DFT results

## monoclinic SrMg6In6 in C2/m, monoclinic, neutral native In interstitial, calculated in a cell of 26 atoms
r²SCAN results
greatest distance moved by any host atom: 1.286 Å

## hexagonal YAgAl in P-6m2, hexagonal, neutral Y antisite on the Ag site, calculated in a cell of 36 atoms
r²SCAN results
greatest distance moved by any host atom: 0.565 Å

## Sn3Ge3Si8 in R3m, neutral Ge vacancy (site 2 of 3), 42-atom cell
r²SCAN results
greatest distance moved by any host atom: 2.352 Å

## monoclinic SiTe2 in C2/c, monoclinic, neutral native Si interstitial, calculated in a cell of 36 atoms
rVV10 results
greatest distance moved by any host atom: 0.441 Å

## cubic ScWF6 in Fm-3m, cubic, neutral H in an interstitial position, calculated in a cell of 32 atoms
r²SCAN results
greatest distance moved by any host atom: 0.163 Å

## orthorhombic ordered GaAs0.125Sb0.875 in Amm2, orthorhombic, neutral native Ga interstitial, calculated in a cell of 32 atoms
r²SCAN results
greatest distance moved by any host atom: 0.141 Å

## CsMnO6At in P312, neutral Cs interstitial, 27-atom cell
r²SCAN results
greatest distance moved by any host atom: 0.560 Å

## triclinic ScZr4N in P-1, triclinic, neutral H in an interstitial position, calculated in a cell of 36 atoms
r²SCAN results
greatest distance moved by any host atom: 0.054 Å

## rhombohedral Pb3SnS3Se in R3m, rhombohedral, neutral S antisite on the Se site, calculated in a cell of 32 atoms
r²SCAN results
remark: doubtful: the cells may differ in a second way, such as a distortion that only some of them made, so their differences needn't come from the stated change
greatest distance moved by any host atom: 0.169 Å

## monoclinic CsLiHgSe2 in C2/m, monoclinic, neutral native Cs interstitial, calculated in a cell of 30 atoms
r²SCAN results
greatest distance moved by any host atom: 1.195 Å

## PbB2O3F2 in P31m, neutral Cu interstitial, 24-atom cell
r2SCAN+rVV10 results
greatest distance moved by any host atom: 0.685 Å

## monoclinic K2RuF2Cl4 in C2/m, monoclinic, neutral Ru vacancy, calculated in a cell of 36 atoms
r²SCAN results
greatest distance moved by any host atom: 1.094 Å

## tetragonal LaYBC2 in I4mm, tetragonal, neutral La antisite on the Y site, calculated in a cell of 25 atoms
r²SCAN results
greatest distance moved by any host atom: 0.111 Å

## CsLaPbF6 in P3, neutral La interstitial, 27-atom cell
r²SCAN results
greatest distance moved by any host atom: 2.654 Å

## c-BN, neutral F in an interstitial position, calculated in a cell of 54 atoms
r²SCAN results
greatest distance moved by any host atom: 0.686 Å

## trigonal TlNiGaF6 in P312, trigonal, neutral Li in an interstitial position, calculated in a cell of 27 atoms
r²SCAN results
greatest distance moved by any host atom: 0.221 Å